Calculated properties

formula	case	method	remark	Zn 1s BE shift (initial state only) vs. mean Zn BE of the defect-free film [eV]	Zn 1s BE shift (initial state only, same atom, defective minus pristine) [eV]
amorphous InGaZnO4 of low density (4.75 g/cm³)	Zn atom (bonded to 4 O; 3.13 Å from the defect) at an O vacancy holding one H (charge +1; as H on metal; the missing O was bonded to 1 In, 1 Ga and 2 Zn; nearest metals Zn at 1.7 Å, Zn at 1.9 Å, Ga at 2.2 Å, In at 2.5 Å and Zn at 3.1 Å)	r2SCAN	not checked against measurements; a learned potential made the glass; without the cell's charged background, about 0.2 eV higher per unit of positive charge; with the core hole its sign may differ	0.50	-0.10